Sc6HfTi3N8 (Cm) by MACE-MPA-0 (machine-learned potential) → formation enthalpy -1.70 eV per atom
Co4Ni3Cu3 (P3m1) by DFT-PBEsol → formation enthalpy 0.05 eV per atom
CsRbC2O2 (Cmcm) by MACE-MPA-0 (machine-learned potential) → formation enthalpy -0.93 eV per atom
YSc3Al4N8 (Cm) by PET-OMAD-S (machine-learned potential) → formation enthalpy -1.55 eV per atom